Computed values

1. Fe₂Ni (P3̄m1), -3.6% (0001) biaxial strain: PBE density of states within about 0.2 eV of the Fermi level 1.243 states/eV per atom, mean Fermi velocity 2.727 10⁵ m/s, spin polarisation near the Fermi level -51.57 %, largest spin moment on one atom 2.440 μB, energy relative to the unstrained cell 42.42 meV/atom, mean in-plane stress, positive in tension -17.03 GPa
2. BaHf₃O₆ (R32), in the BaTi₃O₆ lattice: PBEsol density of states within about 0.2 eV of the Fermi level 0.650 states/eV per atom
3. IrAl (Pm-3m), on the lattice of CoAl: LDA (VWN) density of states within about 0.2 eV of the Fermi level 0.153 states/eV per atom, mean Fermi velocity 4.798 10⁵ m/s
4. Ru₂CoNiGe₄ (R3̄m): PBE density of states within about 0.2 eV of the Fermi level 0.781 states/eV per atom
5. WCrO₆ (P4/mmm), in the WMoO₆ lattice: PBEsol (remark: doubtful) density of states within about 0.2 eV of the Fermi level 0.483 states/eV per atom
6. CaTiCd4Sb4 (P2/m): PBE density of states within about 0.2 eV of the Fermi level 0.379 states/eV per atom, spin polarisation near the Fermi level 76.53 %, largest spin moment on one atom 1.833 μB
7. L10 NiMn (P4/mmm): WC density of states within about 0.2 eV of the Fermi level 0.709 states/eV per atom, mean Fermi velocity 3.563 10⁵ m/s, spin polarisation near the Fermi level -58.45 %, largest spin moment on one atom 3.483 μB
8. HfZr₄CN₄ (Imm2), strained +2.25% in shear between [100] and [001]: PBEsol density of states within about 0.2 eV of the Fermi level 0.309 states/eV per atom, energy relative to the unstrained cell 4.294 meV/atom, shear stress 5.162 GPa
9. VNbCN (P4/mmm), +1.2% (001) biaxial strain: RPBE density of states within about 0.2 eV of the Fermi level 0.591 states/eV per atom, mean Fermi velocity 5.110 10⁵ m/s
10. La3InN (Pm-3m), on the lattice of Lu3InN: PBE density of states within about 0.2 eV of the Fermi level 0.464 states/eV per atom
11. PbZnSiS4 (R3m), at 4.5 GPa: optB88-vdW density of states within about 0.2 eV of the Fermi level 0.310 states/eV per atom
12. TiSnS₄ (P2/m), in the ZrSnS₄ lattice: SCAN density of states within about 0.2 eV of the Fermi level 0.131 states/eV per atom
13. NbZrCN (R3m), on the lattice of HfZrCN: TPSS density of states within about 0.2 eV of the Fermi level 0.356 states/eV per atom, mean Fermi velocity 6.277 10⁵ m/s
14. Ti₂P₄Te (P6̄m2): PW91 density of states within about 0.2 eV of the Fermi level 0.509 states/eV per atom
15. WIrO₆ (P4/mmm): PBEsol density of states within about 0.2 eV of the Fermi level 0.391 states/eV per atom
16. Nb₂CN (P4/mmm), +0.5% (001) biaxial strain: r2SCAN density of states within about 0.2 eV of the Fermi level 0.430 states/eV per atom, mean Fermi velocity 8.125 10⁵ m/s, energy relative to the unstrained cell 1.141 meV/atom, mean in-plane stress, positive in tension 3.387 GPa